First-principles data

AlV7 in Cmmm by PBEsol => Debye temperature from elastic constants 374.7 K
InTa3 in P4/mmm by PBEsol => Debye temperature from elastic constants 292.6 K